| Formula | Space group | Functional | Largest paramagnetic-state d-shell local moment at long times [Bohr magnetons] | Instantaneous d-shell moment (maximum over sites) [Bohr magnetons] | Ratio of the quasiparticle effective mass to the band mass |
|---|---|---|---|---|---|
| Heusler ZrNi2In | Fm-3m, cubic | PBEsol+DMFT | 0.113 | 1.004 | 1.309 |